DFT results

Compound  Symmetry  Case  Theory  Result
N at the Σ7 (321)[-111] symmetric tilt grain boundary in bcc W  -  interstitial, 5.32 solute atoms per nm²  r2SCAN  min. N-W interatomic distance, d_min 2.05 Å; net Bader charge of the N solute atom -1.48 e; extra boundary-normal displacement of the grains compared with the clean boundary (positive = expansion) 0.13 Å
WC  P-6m2  N trapped at a vacancy of C, N next to 6 W and 2 C  r2SCAN  closest N-W contact 2.21 Å; closest N-C contact 2.83 Å; off-centre distance of nitrogen from the closest ideal carbon site (vacated) 0.00 Å